SevenNet-0 (machine-learned potential) predicts that monoclinic Pb5 S1 Se1 Te3 (Cm, No. 8) has a volume per atom of 32.6 Å³/atom.

SevenNet-0 (machine-learned potential) predicts that hexagonal C2 Cu1 Ga1 Hf4 (P-6m2, No. 187) has a ΔHf of -0.68 eV/atom.

r2SCAN gives monoclinic Cs1 H2 N1 (Cm, No. 8) (remark: without LO-TO splitting) a maximum zone-center phonon frequency (no LO-TO splitting) of 3435 cm-1.

r²SCAN+SOC gives Ta6MoRh (Cmmm) an electronic DOS in a window of about ±0.2 eV centered on the Fermi energy of 0.668 states/eV per atom.

HSE06+D3(BJ) predicts that Cu2SiO3 (Cmc21) (+0.8% biaxial strain in the (100) plane) has a volume per atom of 12.6 Å³/atom.

PET-OMAD-S (machine-learned potential) gives MgPtSi (P4/nmm) (remark: doubtful: the cell is unstable against strain in DFT) a second-order elastic constant C11 of 134.4 GPa, a second-order elastic constant C12 of 27.68 GPa, a second-order elastic constant C13 of 84.85 GPa, a second-order elastic constant C33 of 167.7 GPa and a second-order elastic constant C44 of 29.15 GPa.

HSE06 predicts that orthorhombic Cu1 I2 Rb3 (Immm, No. 71) has a volume per atom of 50.6 Å³/atom.

LAK gives Sc4ZrO4 (I4/m) an electronic DOS in a window of about ±0.2 eV centered on the Fermi energy of 0.419 states/eV per atom.